Al₄Hf₂Zr (I4/mmm) (at the lattice parameters of ZrTa₂Al₄) was studied in DFT-PBEsol, where its optical reflectance for 589 nm light equals 50.24 %, its real part of the complex refractive index at 589 nm equals 3.363, its imaginary part of the refractive index at 589 nm equals 2.829, its real part of the complex refractive index at 193 nm equals 1.569 and its imaginary part of the refractive index at 193 nm equals 2.542.